DFT results

LAK on r2SCAN geometries gives an H atom (neighbours Ga at 1.77 Å (which has 3 O), In at 1.84 Å (5 O), In at 2.44 Å (5 O); nearest O at 2.32 and 2.41 Å) at an O vacancy holding one H (charge 0; as H on metal; the missing O was bonded to 3 In and 1 Ga; nearest metals Ga at 1.7 Å, In at 2.0 Å, In at 2.3 Å, In at 2.5 Å and Ga at 3.4 Å) in amorphous InGaZnO4 (remark: not checked against measurements; a learned potential made the glass; this form is never the stable one in HSE06) an isotropic ¹H hyperfine coupling of 6 MHz, a principal ¹H hyperfine value (smallest in size) of 4.2 MHz, a principal ¹H hyperfine value (middle in size) of 4.8 MHz and a principal ¹H hyperfine value (largest in size) of 8.9 MHz.